gaseous ScEt2(NH2)⁺, doublet, cation of: amidodiethylscandium | ωB97X-D3(BJ) | Hirshfeld charge on Sc 0.70 e | least positive Hirshfeld charge on one ethyl ligand 0.02 e | most positive Hirshfeld charge on one ethyl ligand 0.42 e | Hirshfeld charge on the NH2 ligand -0.14 e | Hirshfeld atomic spin population of scandium 0.13 | lowest Hirshfeld spin population on one ethyl ligand 0.01